[r²SCAN] Zr2NiRh (space group P21/m): mean atoms-in-molecules (AIM) charge on Zr = 1.52 e, mean atoms-in-molecules (AIM) charge on Ni = -1.25 e, mean atoms-in-molecules (AIM) charge on Rh = -1.79 e
[r²SCAN] MgInSn₄ (space group P2₁/c, #14): mean atoms-in-molecules (AIM) charge on Mg = 1.42 e, mean atoms-in-molecules (AIM) charge on In = -0.19 e, mean atoms-in-molecules (AIM) charge on Sn = -0.31 e